formula & functional & remark & result & observed \\
\hline
hexagonal Zr(0001) on tetragonal In(101) & r2SCAN+rVV10 & - & separation work 2.73 J m⁻²; minimum distance across the interface d_min 3.11 Å; contact potential difference Φ(film) − Φ(substrate) 0.36 eV & - \\
single-layer h-BN contacted by TiSe₂ & r2SCAN+rVV10 with HSE06 band edges & - & Schottky barrier to the conduction band 4.314 eV; Schottky barrier to the valence band 1.307 eV & - \\
TaSi2 on 4H-SiC(000-1) & r2SCAN with HSE06 band edges & this method failed its lab check & Schottky barrier to the conduction band 1.29 eV; Schottky barrier to the valence band 1.85 eV & TaSi2 on SiC (6H): Schottky barrier for electrons 0.71 eV (n-type, as-deposited, Au/Ta-Si-N overlayers, ideality 1.55) \\
monoclinic Y₂SiO₅(101̄)/rhombohedral CuRhO₂(101̄4) & r2SCAN+rVV10 with HSE06 band edges & - & valence band offset of the film with respect to the substrate -2.19 eV; conduction band offset of the film with respect to the substrate 2.08 eV & - \\